- Ga3Al5As7Sb (space group Cm), Hg substituting for Ga (site 2 of 3), 1 in 6: PBEsol substitution energy 1.44 eV